{"compound": "3C-SiC", "space_group": "F-43m", "system": "In on C's site", "method": "DD-RSH-CAM", "minimum In–Si interatomic distance in charge state +2 [Å]": 2.36, "In displacement from the ideal lattice site, charge state +2 [Å]": 0.01, "minimum In–Si interatomic distance in charge state +1 [Å]": 2.32, "In displacement from the ideal lattice site, charge state +1 [Å]": 0.05, "minimum In–Si interatomic distance in charge state 0 [Å]": 2.29, "In displacement from the ideal lattice site, charge state 0 [Å]": 0.06}